First-principles data

| Formula | Space group | Theory | Remark | ΔEf [eV/atom] |
|---|---|---|---|---|
| Cu2CdSnTe2S2 | Fmm2, orthorhombic | r2SCAN+D3(BJ) | - | -0.36 |
| CsSnSbBr6 | P312, trigonal | MS2 | doubtful: it includes the strain energy of another functional's geometry | -1.04 |